Simulation summary

[r2SCAN] silicon in fcc copper at the (111)/(-1-15)[1-10] asymmetric tilt boundary (Σ = 9), solute swapped for a Cu atom 1.5 Å from the plane of the boundary, one per 1.00 nm² of boundary area (remark: this method missed its lab check): energy change on moving the solute from a substitutional site in bulk Cu to the segregation site = -0.13 eV